Computed values

compound	theory	remark	result
melt-quenched amorphous (B2O3)0.333(SiO2)0.667	r2SCAN with HSE06's shift	a learned potential made the glass	calculated optical gap E_opt from Tauc extrapolation 8.16 eV; refractive index at 633 nm 1.462
melt-quenched amorphous Hf0.83Sr0.09Si0.08O0.82N0.73	r2SCAN with HSE06's shift	a learned potential made the glass	calculated optical gap E_opt from Tauc extrapolation 3.34 eV; refractive index at 633 nm 2.357
melt-quenched amorphous (HfO2)0.627(SiO2)0.292(Al2O3)0.081	r2SCAN with HSE06's shift	a learned potential made the glass	calculated optical gap E_opt from Tauc extrapolation 5.76 eV; refractive index at 633 nm 1.868
melt-quenched amorphous Si0.34Hf0.29Al0.22La0.15O0.8N0.68	r2SCAN with HSE06's shift	a learned potential made the glass	calculated optical gap E_opt from Tauc extrapolation 3.96 eV; refractive index at 633 nm 2.087
melt-quenched amorphous In19Ge47Se34 (at.%)	r2SCAN with HSE06's shift	a learned potential made the glass; this method failed a lab check: Tauc gap, between like materials	calculated optical gap E_opt from Tauc extrapolation 0.492 eV
melt-quenched amorphous As32Sb36Se32 (at.%)	r2SCAN with HSE06's shift	a learned potential made the glass; this method failed a lab check: Tauc gap, between like materials	calculated optical gap E_opt from Tauc extrapolation 0.724 eV
amorphous Ta51Ba23Si15Zr11 oxide	r2SCAN with HSE06's shift	a learned potential made the glass	calculated optical gap E_opt from Tauc extrapolation 5.07 eV; refractive index at 633 nm 1.919
melt-quenched amorphous As43Sb18Se39 (at.%)	r2SCAN with HSE06's shift	a learned potential made the glass; this method failed a lab check: Tauc gap, between like materials	calculated optical gap E_opt from Tauc extrapolation 1.02 eV